Calculated properties

bare cobalt(0001), reaction [C5H7O2]* + Hf(NMe2)4 → NMe2* + [C5H7O2]Hf(NMe2)3* (Hf(NMe2)4 = tetrakis(dimethylamido)hafnium) at a full inhibitor layer of acetylacetone (enol) (bound by Hacac → C5H7O2* + ½ H2; 2.7 per nm²), 1.47 nm² cell / r2SCAN+rVV10 (remark: an unconfirmed saddle) / net Bader charge of the reacting Co atom at the TS 0.32 e / net Bader charge of the reacting O atom at the TS -1.28 e / net Bader charge of the reacting Hf atom at the TS 2.45 e / net Bader charge of the reacting N atom at the TS -1.13 e